Q: What does r²SCAN give for In2Ir4LaGe4 in I-42m, #121?
A: The La 5d projected DOS at the Fermi level (states/eV per La atom) is 0.35, the La 4f projected DOS at the Fermi level (states/eV per La atom) is 0.061, the Ir 5d projected DOS at the Fermi level (states/eV per Ir atom) is 0.32, the In 5s projected DOS at the Fermi level (states/eV per In atom) is 0.015, the In 5p projected DOS at the Fermi level (states/eV per In atom) is 0.22 and the Ge 4s projected DOS at the Fermi level (states/eV per Ge atom) is 0.017.

Q: What does r²SCAN+rVV10 give for In2ZnTeS3 in P2/m, #10?
A: The elastic constant C44 is 14.5 GPa, the elastic constant C55 is 8.8 GPa, the elastic constant C66 is 29.3 GPa, the elastic constant C15 is 6.0 GPa, the elastic constant C25 is -5.6 GPa and the elastic constant C35 is -3.0 GPa.